Calculated properties

We ran harmonic transition-state theory on RPBE//rev-vdW-DF2 on the reaction CHOH* → HCO* + H* on Ni/Si-terminated NiSi(111) and found that its base-10 logarithm of the forward reaction rate constant in s⁻¹ at 200 °C is 9.3, its base-10 logarithm of the forward reaction rate constant in s⁻¹ at 300 °C is 9.9, its base-10 logarithm of the forward reaction rate constant in s⁻¹ at 400 °C is 10.4 and its common logarithm of the rate constant of the back reaction in s⁻¹ per site, at 300 °C and unit coverages is -1.5.

We ran r2SCAN meta-GGA on H interstitial in low-density amorphous InGaZnO$_4$ (5.53 g/cm³) (charge +1, as a hydroxyl whose O is bonded to In at 2.18 Å, In at 2.30 Å, In at 2.35 Å, with the next O 2.0 Å from H) (remark: a learned potential made the glass; this method's wavenumbers just missed their lab check) and found that its harmonic O–H stretch wavenumber is 3523 cm-1, its O–H bond distance is 0.977 Å and its Q$_B$(H) is 0.60 e.

When Fe on Hf's site in monoclinic HfO2 (P21/c) (charge -1, spin 5/2, about C1 symmetry, nucleus: O with 3 Hf at 2.11 to 2.19 Å and 1 Fe at 2.30 Å, 2.3 Å from the atom with the most spin) is calculated with DD-PBE0 on HSE06 geometries, the ¹⁷O hyperfine coupling (A$_{xx}$ + A$_{yy}$ + A$_{zz}$)/3 is -6.77 MHz, the ¹⁷O axial hyperfine parameter b with A∥ = a + 2b is -1.90 MHz, the e²qQ/h for ¹⁷O is -1.09 MHz and the Voronoi atomic spin population ρ is 0.047 electrons.

When a Si dangling bond (backed by three Si, a centre of the Pb family) near the interface of (110) silicon with a SiO$_2$ overlayer (0.9 Å into the Si from interface 1, total charge 0, reaction: Si• + H2 → Si-H + H) is calculated with RPBE (remark: one path at one site in one model; the released atom ends up bonded, not free; the same calculation in HSE06 missed its lab check), the energy barrier from the initial state to the transition state is 1.08 eV, the backward barrier is 0.97 eV and the ΔE = E$_{final}$ − E$_{initial}$ is 0.12 eV.